Relaxed structures from a DFT study of vanadium (V, which isn't a vacancy) on Ge's site in Ge (Fd-3m); at the measured lattice

They can include metastable forms, forms that only their symmetry keeps from distorting, and reference structures, such as a clean host or a free molecule. Many lattices were held, and may come from another functional. Learned potentials proposed many of the starting structures, and made any amorphous part.

A supercell with the defect (215 Ge and 1 V atoms, charge -1, net moment 2 μB), relaxed in HSE06:
216
Lattice="-16.9712 0.0001 0 -0.0001 16.9732 0 0 0 -16.9735" pbc="T T T"
Ge -16.267 0.703 -16.266
Ge -10.601 0.713 -16.266
Ge -4.949 0.707 -16.264
Ge -13.437 3.537 -16.264
Ge -7.783 3.531 -16.266
Ge -2.12 3.542 -16.268
Ge -16.266 6.374 -16.264
Ge -10.607 6.366 -16.264
Ge -4.957 6.358 -16.269
Ge -13.445 9.194 -16.266
Ge -7.773 9.196 -16.269
Ge -2.123 9.191 -16.264
Ge -16.254 12.033 -16.255
Ge -10.612 12.019 -16.267
Ge -4.941 12.021 -16.265
Ge -7.778 14.849 -16.264
Ge -2.121 14.842 -16.267
Ge -13.425 14.862 -16.269
Ge -12.021 2.123 -14.852
Ge -6.363 2.123 -14.852
Ge -0.706 2.125 -14.854
Ge -14.853 4.955 -14.856
Ge -9.191 4.952 -14.852
Ge -3.535 4.955 -14.853
Ge -12.024 7.784 -14.856
Ge -6.36 7.78 -14.853
Ge -9.19 10.609 -14.855
Ge -12.023 13.438 -14.852
Ge -6.359 13.434 -14.856
Ge -14.849 16.264 -14.852
Ge -9.192 16.266 -14.852
Ge -3.531 16.263 -14.856
Ge -0.726 7.776 -14.848
Ge -14.844 10.623 -14.847
Ge -3.539 10.59 -14.849
Ge -0.693 13.443 -14.847
Ge -13.438 0.706 -13.437
Ge -7.778 0.705 -13.437
Ge -2.123 0.707 -13.438
Ge -16.264 3.537 -13.437
Ge -10.609 3.537 -13.437
Ge -4.949 3.537 -13.439
Ge -13.44 6.368 -13.44
Ge -7.778 6.366 -13.438
Ge -2.119 6.358 -13.43
Ge -16.266 9.192 -13.447
Ge -10.607 9.192 -13.438
Ge -4.957 9.196 -13.431
Ge -13.429 12.02 -13.428
Ge -7.778 12.022 -13.437
Ge -2.123 12.021 -13.447
Ge -10.609 14.849 -13.437
Ge -4.947 14.847 -13.44
Ge -16.267 14.858 -13.428
Ge -14.849 2.124 -12.024
Ge -9.192 2.123 -12.024
Ge -3.535 2.123 -12.024
Ge -0.708 4.945 -12.017
Ge -12.023 4.955 -12.027
Ge -6.361 4.954 -12.026
Ge -14.853 7.784 -12.027
Ge -9.192 7.78 -12.024
Ge -3.535 7.78 -12.027
Ge -12.014 10.608 -12.018
Ge -6.37 10.607 -12.017
Ge -0.706 10.61 -12.032
Ge -14.849 13.438 -12.024
Ge -9.191 13.438 -12.024
Ge -3.531 13.434 -12.027
Ge -12.022 16.266 -12.024
Ge -6.36 16.264 -12.027
Ge -0.707 16.273 -12.018
Ge -16.264 0.711 -10.602
Ge -10.608 0.706 -10.608
Ge -4.951 0.706 -10.609
Ge -13.435 3.537 -10.609
Ge -7.778 3.537 -10.609
Ge -2.122 3.531 -10.603
Ge -16.264 6.365 -10.609
Ge -10.609 6.365 -10.609
Ge -4.949 6.366 -10.609
Ge -13.437 9.191 -10.608
Ge -7.784 9.193 -10.604
Ge -2.119 9.196 -10.614
Ge -16.268 12.019 -10.611
Ge -10.603 12.023 -10.602
Ge -4.951 12.022 -10.609
Ge -13.437 14.85 -10.607
Ge -2.124 14.85 -10.609
Ge -7.778 14.852 -10.609
Ge -12.022 2.122 -9.194
Ge -6.363 2.123 -9.195
Ge -0.708 2.124 -9.196
Ge -14.849 4.952 -9.196
Ge -9.192 4.952 -9.195
Ge -3.535 4.952 -9.195
Ge -12.021 7.779 -9.194
Ge -6.363 7.78 -9.195
Ge -0.707 7.783 -9.196
Ge -14.851 10.609 -9.194
Ge -9.19 10.608 -9.197
Ge -3.533 10.609 -9.197
Ge -12.022 13.438 -9.192
Ge -6.363 13.438 -9.196
Ge -0.707 13.437 -9.195
Ge -14.849 16.265 -9.192
Ge -9.193 16.265 -9.194
Ge -3.536 16.266 -9.195
Ge -13.437 0.704 -7.776
Ge -7.779 0.706 -7.778
Ge -2.121 0.712 -7.785
Ge -16.264 3.53 -7.783
Ge -10.608 3.536 -7.778
Ge -4.95 3.537 -7.778
Ge -13.438 6.365 -7.777
Ge -7.778 6.364 -7.778
Ge -2.124 6.366 -7.779
Ge -16.267 9.194 -7.774
Ge -10.602 9.194 -7.785
Ge -4.95 9.192 -7.779
Ge -13.439 12.023 -7.776
Ge -7.785 12.023 -7.784
Ge -2.121 12.019 -7.775
Ge -16.265 14.849 -7.777
Ge -4.95 14.849 -7.778
Ge -10.611 14.851 -7.775
Ge -14.849 2.12 -6.364
Ge -9.193 2.122 -6.364
Ge -3.536 2.123 -6.365
Ge -0.707 4.946 -6.372
Ge -12.022 4.952 -6.364
Ge -6.36 4.955 -6.363
Ge -14.849 7.78 -6.363
Ge -9.192 7.779 -6.365
Ge -3.531 7.784 -6.362
Ge -12.014 10.609 -6.372
Ge -6.369 10.608 -6.373
Ge -0.706 10.61 -6.357
Ge -14.854 13.433 -6.36
Ge -9.195 13.438 -6.364
Ge -3.535 13.438 -6.363
Ge -12.025 16.262 -6.361
Ge -6.363 16.265 -6.364
Ge -0.706 16.273 -6.372
Ge -7.778 3.537 -4.95
Ge -16.268 6.357 -4.956
Ge -13.425 9.197 -4.961
Ge -4.96 12.02 -4.958
Ge -2.119 14.862 -4.961
Ge -16.265 0.704 -4.948
Ge -10.611 0.704 -4.949
Ge -4.95 0.705 -4.948
Ge -13.438 3.535 -4.949
Ge -2.124 3.536 -4.949
Ge -10.61 6.365 -4.948
Ge -4.948 6.367 -4.946
Ge -7.778 9.191 -4.949
Ge -2.122 9.194 -4.941
Ge -16.265 12.022 -4.94
Ge -10.61 12.022 -4.948
Ge -13.44 14.847 -4.946
Ge -7.78 14.85 -4.949
Ge -12.022 2.12 -3.536
Ge -6.363 2.124 -3.537
Ge -0.707 2.122 -3.536
Ge -14.849 4.952 -3.537
Ge -9.191 4.952 -3.537
Ge -3.531 4.955 -3.533
Ge -12.024 7.78 -3.537
Ge -6.359 7.784 -3.532
Ge -0.694 7.776 -3.54
Ge -14.842 10.589 -3.545
Ge -9.193 10.608 -3.536
Ge -3.541 10.623 -3.543
Ge -12.026 13.433 -3.532
Ge -6.363 13.438 -3.537
Ge -0.727 13.445 -3.543
Ge -14.854 16.262 -3.532
Ge -9.195 16.265 -3.537
Ge -3.535 16.264 -3.537
Ge -13.439 0.705 -2.122
Ge -7.785 0.711 -2.122
Ge -2.121 0.702 -2.118
Ge -16.268 3.539 -2.118
Ge -10.603 3.53 -2.122
Ge -4.95 3.537 -2.122
Ge -13.43 6.356 -2.118
Ge -7.778 6.364 -2.122
Ge -2.123 6.374 -2.12
Ge -16.255 9.183 -2.131
Ge -10.612 9.194 -2.118
Ge -4.941 9.193 -2.121
Ge -13.446 12.022 -2.12
Ge -7.776 12.019 -2.118
Ge -2.134 12.033 -2.132
Ge -16.265 14.842 -2.12
Ge -10.61 14.849 -2.121
Ge -4.959 14.858 -2.119
Ge -14.85 2.123 -0.707
Ge -9.19 2.124 -0.707
Ge -3.533 2.125 -0.708
Ge -12.014 4.946 -0.707
Ge -6.37 4.945 -0.706
Ge -0.706 4.96 -0.708
Ge -14.845 7.776 -0.721
Ge -9.19 7.782 -0.708
Ge -3.539 7.777 -0.689
Ge -12.029 10.61 -0.708
Ge -6.355 10.61 -0.709
V -0.698 10.619 -0.717
Ge -14.842 13.446 -0.688
Ge -9.192 13.436 -0.707
Ge -3.541 13.444 -0.721
Ge -12.014 16.274 -0.708
Ge -6.369 16.273 -0.707
Ge -0.706 16.258 -0.708
